Crystal  Symmetry  System  Theory  Remark  net spin moment [μ_B/atom]
CrTiHf<sub>2</sub>N<sub>4</sub>  Pmm2, #25  -  LDA  -  0.2
Ni<sub>2</sub>IrV<sub>2</sub>Si<sub>4</sub>  P3m1, #156  under uniaxial strain of +2% in the [0001] direction  r²SCAN  -  0.2
GaCe  Cmcm, #63  under biaxial strain of +2% in the (001) plane  rMS-RPBEl  -  0.6
MnMgTeO<sub>6</sub>  P312, #149  under 2 GPa  r²SCAN  not the ground state  0.3